When AgCsF<sub>6</sub>Hf (P312) is calculated with PET-OMat-S (machine-learned potential) (remark: without LO-TO splitting), the highest Γ-point phonon frequency is 559 cm-1.
When C<sub>2</sub>SiTi (P3m1) is calculated with LDA, the bulk modulus is 187 GPa.